pentatitanium trisilicide (Ti$_5$Si$_3$) (P6$_3$/mcm), vanadium on the silicon site, rich limits set by the pure elements or spontaneous vacancies, ignoring other compounds | r²SCAN (remark: not checked against measurements) | dissolution energy of V from bulk V (Ti-rich): 0.90 eV | dissolution energy of V from bulk V (Si-rich): 3.08 eV
Zn-Mo co-doped h-BN-like AlN (25% Zn, 8.33% Mo of cation sites), constrained to be planar, stress-free, one quasi-random Al32Zn12Mo4N48 cell | r²SCAN (remark: not checked against measurements; an electronic state is unsure; a structure has almost no gap, so the k-mesh may be too coarse; a structure wasn't relaxed in its final electronic state) | energy referenced to the wurtzite polymorph: 209.5 meV per formula unit